Calculated properties

## HfF4(100), ligand transfer F* + SiHCl(CH3)2 → Cl* + SiHF(CH3)2, which hands Cl to a top Hf atom (originally bonded to 6 F), 1.52 nm² cell
r²SCAN+rVV10 results
length of the new Cl-Hf bond in the product: 2.30 Å